Simulation summary

DFT (r2SCAN) gives RbCu₂F₆ (I4₁/amd) a maximum spin polarization of the current over all directions of 97 %, a maximum altermagnetic splitting ΔE_max of 0.55 eV, an average altermagnetic spin splitting of 0.178 eV and an energy of the lowest non-altermagnetic order relative to the lowest altermagnetic order of 11.5 meV per magnetic atom.